First-principles data

PBEsol gives a Cd-for-Ga substitution in Ga₂S₂Te (space group No. 109) (on 1 of 12 sublattice sites) a total spin moment per cell of 0.979 Bohr magnetons and a maximum site-projected spin moment of 0.168 Bohr magnetons.

PBE predicts that Si₂SnGe(110) (space group No. 123) (t_film = 13.6 Å) (remark: doubtful) has a mean density of states in a window of roughly ±0.2 eV centred on EF of 0.540 states/eV per atom.

rev-vdW-DF2 gives the (001) surface of rock-salt TiN (space group Fm-3m) (10.6 Å film) (remark: doubtful: it includes the strain energy of another functional's geometry) an E_surf of 1.7 J/m².

PBEsol gives a Ni-for-Pt substitution in Pt₂Ga₃ (space group No. 164) (on 1 of 12 sublattice sites) a mean density of states in a window of roughly ±0.4 eV centred on EF of 0.230 states/eV per atom.

WC predicts that the (11-20) surface of NbVC (space group P3m1) (4.5 Å film) has an E_vac − EF of 3.2 eV.

PBE gives a sheet of NiSnO2 a ΔHf of -0.9 eV/atom.

r2SCAN gives HfCoNiSi₂(100) (space group No. 119) (t_film = 5.5 Å) (remark: doubtful: the cell's symmetry or starting geometry may have kept it from a lower structure) an E_vac − EF of 4.6 eV.

HSE06 gives the (110) surface of zinc-blende CdTe (space group F-43m) (6.8 Å film) a theoretical energy gap of 2.3 eV. As measured, bulk CdTe (F-43m) has a band gap of 1.45 eV (bulk).